crystal	system	functional	remark	reaction energy [eV]
an N dangling bond (backed by three Ga) near the interface of SiO2 on the polar faces of Al0.25Ga0.75N	0.9 Å into the Al0.25Ga0.75N from interface 2, the N face, (000-1), of Al0.25Ga0.75N against SiO2, total charge 0, reaction: N• + H2 → N-H + H	hybrid DFT (HSE06)	one path at one site in one model; not checked against measurements	-0.42
an As dangling bond (backed by one Al, one Ga and one In) near the interface of Al2O3 on As-terminated In0.5Ga0.5As(001)	1.0 Å into the In0.5Ga0.5As from interface 2, the lower As-terminated (001) face of In0.5Ga0.5As against Al2O3, total charge 0, reaction: As-H + H2O → As-OH + H2	RPBE	one path at one site in one model; an end point may not be fully relaxed; the end is hardly a minimum; the path dips below its start; not checked against measurements	0.83
an N dangling bond (backed by two Si) near the interface of Si3N4 on the polar faces of GaN	2.4 Å into the amorphous Si3N4 from interface 2, the N face, (000-1), of GaN against Si3N4, total charge 0, reaction: N-H + H′2 → N-H′ + HH′	RPBE	one path at one site in one model; an end point may not be fully relaxed; the path dips below its start; not checked against measurements	0.00
an O vacancy near the interface of amorphous HfO2 on amorphous In2O3	1.0 Å into the amorphous HfO2 from interface 1, total charge +2, reaction: among the atoms of H in the O vacancy + H on a nearby anion, a step that breaks In-H, Hf-H and O-H and forms In-H, Hf-H and O-H	HISS	one path at one site in one model; not checked against measurements	0.00
ordinary In–O bond in the vicinity of the interface of amorphous HfO₂ on amorphous InGaZn₄O₇	0.7 Å into the amorphous InGaZn4O7 from interface 2, total charge 0, reaction: among the atoms of In-O + H2O, a step that breaks Zn-O, O-Hf, Hf-O, Hf-O and O-H and forms In-O, Zn-O, Hf-O and O-H	DFT (r2SCAN)	one path at one site in one model; not checked against measurements	0.02
ordinary Hf–O bond in the vicinity of the interface of amorphous HfO₂ on amorphous InGa₃Zn₂O₈	3.0 Å into the amorphous HfO2 from interface 1, total charge 0, reaction: among the atoms of Hf-O + HF, a step that breaks O-Hf, O-H, O-Hf, O-Hf, Hf-O, Hf-O and Hf-F and forms Zn-O, O-Hf, O-Hf, O-Hf, O-Hf, O-Hf, O-H, Hf-F, Hf-O, Hf-F and Hf-O	RPBE	one path at one site in one model; may include a change elsewhere in the stack; not checked against measurements	0.07
O vacancy near the a-HfO₂/monolayer-WSe₂ interface	2.0 Å into the amorphous HfO2 from interface 1, total charge 0, reaction: the O vacancy + H2 → 2 H on its cations	r2SCAN+rVV10	one path at one site in one model; the start was held apart, and is no minimum; the H2 is bound to the site; not checked against measurements	-1.71
a Ge dangling bond (backed by three Ge) near the interface of GeO2 on Ge(001)	0.9 Å into the Ge from interface 1, total charge 0, reaction: Ge• + HF → Ge-F + H	LC-ωPBE	one path at one site in one model; not checked against measurements	1.55
O vacancy close to the Si(001)/SiO₂ interface	0.0 Å into the Si from interface 1, total charge +1, reaction: Si-H-Si → Si-Si + H on a nearby anion	hybrid DFT (HSE06)	one path at one site in one model; not checked against measurements	0.28
ordinary In–O bond in the vicinity of the interface of amorphous Al₂O₃ on amorphous InGaZnO₄	2.0 Å into the amorphous InGaZnO4 from interface 1, total charge 0, reaction: In-O + NH3 → In-NH2 + H-O	RPBE	one path at one site in one model; the bonds that change differ from those named; an end point may not be fully relaxed; the path dips below its end; not checked against measurements	0.35
near-interface Si dangling bond (back bonds: 2 Si, 1 O) in Al₂O₃ on Si(001)	0.6 Å into the Si from interface 1, the upper (001) face of Si against Al2O3, total charge +1, reaction: Si-H + H in a bond of the channel → bare Si + H2	hybrid DFT (HSE06)	one path at one site in one model; an end point may not be fully relaxed; the path dips below its end; this method missed its lab check	0.24
silicon dangling bond with back bonds to two oxygen atoms and one silicon atom near the interface of SiO₂ with Si₀.₇₅Ge₀.₂₅(110) strained to match the silicon lattice	1.4 Å into the amorphous SiO2 from interface 1, total charge 0, reaction: Si• + H2O → Si-OH + H	DFT (r2SCAN)	one path at one site in one model; the released atom ends up bonded, not free; an end point may not be fully relaxed; the path dips below its start; not checked against measurements	-0.67
As DB (neighbors: 2 Ga, 1 Al) near the Al₂O₃/GaAs(001) interface (As-terminated GaAs)	1.0 Å into the GaAs from interface 2, the lower As-terminated (001) face of GaAs against Al2O3, total charge 0, reaction: As• + H2O → As-OH + H	HISS	one path at one site in one model; the released atom ends up bonded, not free; an end point may not be fully relaxed; the end is hardly a minimum; the path dips below its start; the reactants have a lower arrangement; the products have a lower arrangement; not checked against measurements	1.09
Ge dangling bond back-bonded to three Ge atoms near the SiO₂/Ge(001) interface	1.1 Å into the Ge from interface 2, total charge 0, reaction: Ge• + H2 → Ge-H + H	DFT (r2SCAN)	one path at one site in one model; the end was held apart, and is no minimum; not checked against measurements	1.53
Si dangling bond back-bonded to three Si atoms near the HfO₂/Si(001) interface	0.7 Å into the Si from interface 2, the lower (001) face of Si against HfO2, total charge 0, reaction: Si• + H2O → Si-OH + H	RPBE	one path at one site in one model; the released atom ends up bonded, not free; an end point may not be fully relaxed; the path dips below its end; not checked against measurements	-0.28
near-interface N dangling bond with three Ga back bonds for Si₃N₄ on polar-oriented Al₀.₂₅Ga₀.₇₅N	0.9 Å into the Al0.25Ga0.75N from interface 2, the N face, (000-1), of Al0.25Ga0.75N against Si3N4, total charge 0, reaction: N-H + H′2 → N-H′ + HH′	DFT (r2SCAN)	one path at one site in one model; an end point may not be fully relaxed; the path dips below its end; not checked against measurements	0.00
a regular In-O bond near the interface of amorphous Al2O3 on amorphous In3GaZn2O8	3.3 Å into the amorphous In3GaZn2O8 from interface 2, total charge 0, reaction: among the atoms of In-O + HF, a step that breaks Zn-O and O-H and forms Zn-O, Zn-O and O-H	hybrid DFT (HSE06)	one path at one site in one model; not checked against measurements	-0.29
missing O atom near the interface of amorphous Al₂O₃ with amorphous SiO₂	6.1 Å into the amorphous SiO2 from interface 1, total charge 0, reaction: among the atoms of Si-Si + H2, a step that breaks H-H and forms Si-H and Si-H	DFT (r2SCAN)	one path at one site in one model; may include a change elsewhere in the stack; not checked against measurements	-2.95
Si dangling bond with two C back-bonds and one N back-bond near the nitridated SiO₂/4H-SiC(112̄0) interface	0.6 Å into the 4H-SiC from interface 1, total charge 0, reaction: Si• + H2O → Si-OH + H	RPBE	one path at one site in one model; an end point may not be fully relaxed; the path dips below its end; not checked against measurements	0.15
ordinary In-O bond in the near-interface region of a-SiO₂ on a-InGaZnO₄, model 2	0.4 Å into the amorphous SiO2 from interface 1, total charge 0, reaction: In-O + HF → In-F + H-O	RPBE	one path at one site in one model; the bonds that change differ from those named; the end is hardly a minimum; not checked against measurements	1.22
O vacancy near the interface between amorphous Al₂O₃ and bixbyite In₂O₃(001), Al₂O₃ on top	0.1 Å into the amorphous Al2O3 from interface 1, total charge +2, reaction: H in the O vacancy + H on a nearby anion → the vacancy + H2	HISS	one path at one site in one model; an end point may not be fully relaxed; may include a change elsewhere in the stack; the path dips below its end; the reactants have a lower arrangement; not checked against measurements	-0.36
O vacancy near the interface of monoclinic HfO₂(001) on amorphous SiO₂	2.2 Å into the amorphous SiO2 from interface 1, total charge 0, reaction: Si-Si + H2O → Si-OH + H-Si	DFT (r2SCAN)	one path at one site in one model; an end point may not be fully relaxed; may include a change elsewhere in the stack; not checked against measurements	-1.09
missing O atom near the interface of amorphous La₂O₃ with amorphous SiO₂	0.5 Å into the amorphous La2O3 from interface 1, total charge +2, reaction: H in the O vacancy + H on a nearby anion → the vacancy + H2	HISS	one path at one site in one model; the end is hardly a minimum; not checked against measurements	3.79
Si dangling bond (back-bonded to two Ge and one Si) near the HfO₂/SiO₂/Si₀.₇₅Ge₀.₂₅(001) interface with Si₀.₇₅Ge₀.₂₅ strained to Si	0.6 Å into the Si0.75Ge0.25 from interface 4, the lower (001) face of Si0.75Ge0.25 against SiO2, total charge 0, reaction: Si• + HF → Si-F + H	LC-ωPBE	one path at one site in one model; the released atom ends up bonded, not free; not checked against measurements	0.10